Compound & Space group & System & Theory & Remark & Result & experimental value \\
\hline
W3MoS3Se5 & P3m1 & Sb substituting for Se (site 4 of 5), 1 in 15 & PBE & doubtful & total magnetization of the cell 0.103 μB; maximum local spin moment 0.032 μB & - \\
In$_{3}$PAs$_{2}$(010) surface & No. 44 & film 19.0 angstroms in thickness & HSE06 & - & electron affinity χ 3.88 eV & - \\
tetragonal strontium stannate & No. 140 & - & PW91 & - & effective mass of electrons 0.28 mₑ & - \\
B4 magnesium oxide(10$\bar{1}$0) surface & - & film 8.6 angstroms in thickness & PBE & doubtful: it includes the strain energy of another functional's geometry & surface energy γ 1.43 J m⁻² & MgO (Fm-3m): mean surface energy 1 J/m² (298 K) \\
rutile germania(100) surface & - & film 11.1 angstroms in thickness & PET-OMAD-S (machine-learned potential) & - & surface energy γ 1.06 J m⁻² & - \\
ordered Sn$_{0.25}$Si$_{0.25}$Ge$_{0.5}$(11$\bar{2}$0) surface & No. 160 & H-capped slab of thickness 4.1 Å & WC & - & electron affinity χ 3.05 eV & - \\
MgGeFe4O8 & F-43m & neutral Fe vacancy, 28-atom cell, from the pure elements & WC & doubtful: it includes the strain energy of another functional's geometry & defect formation enthalpy ΔH$_{f}$ 2.03 eV & - \\
gamma''-iron mononitride(110) surface & - & film 10.5 angstroms in thickness & PBE & doubtful & surface energy γ 1.48 J m⁻² & - \\